First-principles data

Calculations on CsRbLi4Cl6 [C2/m] with r²SCAN yield an enthalpy of formation of -2.13 eV/atom.

With PET-OMAD-S (machine-learned potential), we obtain for ordered In0.25Al0.75As0.5Sb0.5 [R3m, no. 160] a lowest zone-center optical phonon frequency (negative if imaginary) of 38.94 cm-1.

Calculations on ordered Ba1.5Sr0.5H3Br [Cm, no. 8] with optPBE-vdW yield an enthalpy of formation of -1.14 eV/atom.

With optB88-vdW, we obtain for ilmenite ZnSnO3 (+3.6% uniaxial strain along [0001], other dimensions held) an elastic strain energy of 8.751 meV per atom and a uniaxial stress (+ tensile, − compressive) of 6.763 GPa.

With HSE, we obtain for ordered In0.5Ga0.5As0.5Sb0.5 [P4mm, no. 99] (+1.5% biaxial strain in the (001) plane) a volume per atom of 26.5 Å^3/atom.

With optPBE-vdW, we obtain for Au3PSe4 [I-42m, no. 121] a volume per atom of 25.9 Å^3/atom.

With LDA (VWN), we obtain for AuCd-type MoPt (+2.4% shear strain between [010] and [001]) a N(E) within ~0.2 eV of E_F of 0.749 states/eV per atom and a ⟨v_F⟩ of 3.672 10⁵ m/s.

With DFT-LDA, we obtain for Cu2HgPbSe4 [I-42m, no. 121] (remark: without LO-TO splitting) an ω_max(Γ) of 211 cm-1.